At the PET-OMat-S (machine-learned potential) level, D023 titanium trialuminide shows an atomic volume of 15.8 Å³/atom.